N-vacancy–F complex near the interface of h-BN on a single WSe2 layer, 1.9 Å into the h-BN from interface 1 by TASK (remark: one site in one model; shallow levels aren't counted; includes a wider rearrangement of the stack; its depth differs with its charge) => q (stable for all E_F in the 1L-WSe2 gap) 0.00 e
an O vacancy with added Cl near the interface of amorphous HfO2 on monolayer WSe2, 2.0 Å into the amorphous HfO2 from interface 1 by r²SCAN+rVV10 (remark: one site in one model; shallow levels aren't counted) => q (stable for all E_F in the 1L-WSe2 gap) 1 e
O dangling bond (backed by one Al and one H) with Cl in place of the O near the interface of amorphous Al2O3 on monolayer WSe2, 0.8 Å from interface 2 on the amorphous Al2O3 side by HISS (remark: one site in one model; shallow levels aren't counted) => q (stable for all E_F in the 1L-WSe2 gap) 0.00 e